First-principles data

formula  space group  method  V/N [A^3/atom]
MgZn4S4Te  Imm2, no. 44  DFT (PBEsol)  21.5
Au5In2Sb2  P-3m1, no. 164  DFT (PBEsol)  21.9